DFT results

Compound; Space group; Functional; Result
Cd2HgNpO6; R3, No. 146; r2SCAN meta-GGA; "conduction-band density-of-states effective mass 2.0 m₀; CB effective density of states at 300 K 6.9e+19 per cm³; gap to the next-higher conduction band in the same spin channel 0.20 eV; density of states effective mass of holes 30 m₀; effective density of states for holes at T = 300 K 4.1e+21 per cm³; energy separation to the next valence band of the same spin 0.14 eV"
BaTiGe2O7; C2; r2SCAN meta-GGA; "conduction-band density-of-states effective mass 13 m₀; CB effective density of states at 300 K 1.2e+21 per cm³; splitting between the lowest and second-lowest conduction bands 0.31 eV; m_h 2.4 m₀; density of states effective mass of holes 3.4 m₀; effective density of states for holes at T = 300 K 1.6e+20 per cm³"
Cs4Np3O12Rb; Immm, No. 71; r2SCAN meta-GGA; "conduction-band density-of-states effective mass 18 m₀; CB effective density of states at 300 K 2e+21 per cm³; gap to the next-higher conduction band in the same spin channel 0.56 eV; E_CBM(opposite spin) − E_CBM 0.01 eV; density of states effective mass of holes 14 m₀; effective density of states for holes at T = 300 K 1.3e+21 per cm³"
Fe11O12; P-1, No. 2; r2SCAN+U; "conduction-band density-of-states effective mass 24 m₀; CB effective density of states at 300 K 2.9e+21 per cm³; gap to the next-higher conduction band in the same spin channel 0.00 eV; density of states effective mass of holes 23 m₀; effective density of states for holes at T = 300 K 2.7e+21 per cm³; energy separation to the next valence band of the same spin 0.00 eV"